DFT results

compound; symmetry; case; functional; remark; result
HfSi2 (hafnium disilicide); Cmcm, no. 63; Si_i defect; r2SCAN + transition-state theory with r2SCAN vibrations; this method missed its lab check on diffusion in compounds; lg D of the migrating defect in the [010] direction (b axis), D in cm² s⁻¹, 300 °C -12.4
beta-silicon nitride; -; O_i defect, net spin moment: 1 μB for charge -1, 0 μB for charge -2; HSE06; "one charge is never the lowest (negative U); such energies were too low in their lab check"; "photon energy of vertical emission on electron capture at charge -1, if radiative 1.25 eV; E_abs for electron photoemission to the conduction band from q = -2 (vertical) 4.67 eV; vertical photoluminescence energy for hole capture at charge -2 1.10 eV; Franck-Condon photoionization energy for hole release from charge -1 4.51 eV"
bare Ru(0001); -; "tricarbonyl(trimethylenemethane)ruthenium adsorbed on a full inhibitor layer of HCOOH (bound by HCOOH → CHO2* + ½ H2; 7.6 per nm²), less one molecule per cell,, 1.57 nm² cell, gas at 10 Pa"; transition-state theory on rev-vdW-DF2//r2SCAN+rVV10; "not checked against measurements; the inhibitors move aside, over an unknown barrier; with estimated vibrations"; log₁₀ of the equilibrium fractional surface coverage of the undissociated molecule at 250 °C, reactions excluded -8.6
dissociation of adsorbed CH3NH into adsorbed CH2NH and adsorbed H on the Ru/Si-terminated (110) surface of CsCl-type RuSi; -; -; optB88-vdW//rev-vdW-DF2; not checked against measurements; reaction energy at infinite separation of the adsorbed species 0.49 eV
t-ZrO2 (110) slab in vacuum (P42/nmc, 2 cation layers); -; Miller indices referred to a 3.6 × 3.6 × 5.2 Å cell, 2 H2O adsorbed per 26 Å² surface cell on each side; r2SCAN+rVV10; not checked against measurements; "mean surface M–(μ_2-OH) distance 2.23 angstrom; Bader group charge averaged over surface OH species with 2-fold cation coordination -0.69 e"
isolated Zn⁰–Tl⁰ atom pair; -; state: lowest found, energy reference: free atoms; scalar-relativistic PBE0; not checked against measurements; "interaction potential at an internuclear distance of 0.8 Å 517.9 eV; interaction potential at an internuclear distance of 0.9 Å 321.9 eV; interaction potential at an internuclear distance of 1 Å 205.1 eV"
Al(C2H5)Br* → Al(C2H5)* + Br* on the Al-terminated Al3Ti(110) surface; -; -; harmonic transition-state theory on rev-vdW-DF2; this method missed its lab check on barriers; "log10 k_fwd (s⁻¹) at 200 °C 10.9; log10 k_fwd (s⁻¹) at 300 °C 11.2; log10 k_fwd (s⁻¹) at 400 °C 11.3; log₁₀(k_−1/s⁻¹), reverse step, per site with θ = 1 for each reacting adsorbate, T = 300 °C 12.5"
ZnTe (zinc telluride); F-43m, no. 216; Sn_Te defect; DD-RSH-CAM; -; lowest stable charge state -2 e
tetragonal perovskite BTO; -; Al_Ti defect; r2SCAN with HSE06 band edges + a polaron self-interaction correction; "the perfect host is probably unstable at 0 K; a charge may not be stable; the host's gap is unsure; the carriers probably lie mostly on the host's atoms; this method missed its lab check"; "(0/1+) CTL above the VBM 0.49 eV; (0/1+) CTL below the CBM 2.82 eV; (1−/0) CTL above the VBM 0.57 eV; (1−/0) CTL below the CBM 2.74 eV"
PdSi (palladium monosilicide); Pnma, no. 62; 0.2 atomic percent excess palladium; PBEsol + transition-state theory with r2SCAN vibrations; "the same calculation in r2SCAN missed its lab check on diffusion in compounds; a lower path may exist"; "activation energy for net-transport (non-tracer) diffusion of whole formula units along the b axis at 300 °C 1.05 eV; log10[Df.u. (cm² s⁻¹)] for net mass transport, not tracer diffusion, at 100 °C, ∥ b -19.3; log10[Df.u. (cm² s⁻¹)] for net mass transport, not tracer diffusion, at 300 °C, ∥ b -14.2; log10[Df.u. (cm² s⁻¹)] for net mass transport, not tracer diffusion, at 400 °C, ∥ b -12.9"
monoclinic gallium(III) oxide; -; Ta_i defect, chemical potentials referenced to the elemental phases; HSE06; "a lower state may be missing; an unsure finite-size correction; a hybrid suits this metal reservoir poorly; not checked against measurements"; "energy of defect formation with the Fermi level at the gap centre -1.65 eV; thermodynamically stable charge state at EF = E_VBM + Eg/2 5 e; formation energy in the +5 charge state with the Fermi level at the valence band maximum -12.21 eV"
polar Pca2₁ Hf0.5Zr0.5O2 containing Y on 6.25% of cation sites together with compensating O-site vacancies on 1.56% of O sites; -; epitaxial constraint: polar phase (111), biaxial strain -1%, orientation of lowest energy for this phase, 1 SQS, Hf15Zr15Y2O63; PBEsol; not checked against measurements; "shortest axis of the pseudocubic unit cell 5.043 angstrom; intermediate axis length of the pseudocubic unit cell 5.069 angstrom; longest pseudocubic lattice parameter 5.225 angstrom"
Mo3Si; Pm-3n; Co on Mo's site; r2SCAN + defect scattering theory; "not checked against measurements; it's magnetic in only some functionals"; dρ_0/dc (c → 0) 15.8 μΩ cm per at.%
aqueous cleavage of the Si-N bond of Si(OPO(OH)2)(OH)2-NHSiH3 (a cluster model of nitride in phosphoric acid) by HF; -; 1 M etchant, 3 more waters treated explicitly, associative channel; ωB97M-V/SMD//B3LYP-D4; this method missed its lab check; "ΔE_elec of the reactant complex vs. separated reactants -64.4 kJ mol⁻¹; relative electronic energy of TS1 (Si–F bond forming, separated reactants = 0) -54.0 kJ mol⁻¹; electronic energy of the adduct intermediate relative to the separated reactants -111.9 kJ mol⁻¹; ΔE_elec of the Si–N bond-breaking transition state TS2 vs. separated reactants -91.9 kJ mol⁻¹; relative electronic energy of the product complex (separated reactants set to zero) -143.5 kJ mol⁻¹"
methylated a-SiO2 slab modeling SiOCH, bearing 2.8 Si-CH3 groups and 1.4 OH groups per nm²; -; "reaction BuPO3H2 → O2P(OH)Bu* + H* (by O-H scission, opening one of the surface's Si-O bonds; BuPO3H2 = butylphosphonic acid), 1.45 nm² surface unit cell, gas-phase pressure of 10 Pa"; transition-state theory on rev-vdW-DF2//r2SCAN+rVV10; "this method missed its lab check on sticking probabilities; a lower path may exist; one patch of a glass that a learned potential made; the product can fall back, so it assumes a further step that takes 1 s; the slab may have a lower form; with estimated vibrations"; "base-10 logarithm of the per-site net rate in s⁻¹ at 150 °C, assuming no competing reactions -10.7; base-10 logarithm of the per-site net rate in s⁻¹ at 250 °C, assuming no competing reactions -11.8; base-10 logarithm of the per-site net rate in s⁻¹ at 350 °C, assuming no competing reactions -12.6; base-10 logarithm of the per-site net rate in s⁻¹ at 450 °C, assuming no competing reactions -13.2"
wurtzite AlN with 16.7% Zn and 16.7% Ti on the cation sublattice; -; (0001) monodomain film, in-plane biaxial strain +1%, a single quasi-random Al32Zn8Ti8N48 configuration; PBEsol; not checked against measurements; "stiffness matrix element C11 308 GPa; stiffness matrix element C12 130 GPa; stiffness matrix element C13 119 GPa; stiffness matrix element C33 245 GPa; stiffness matrix element C44 92 GPa"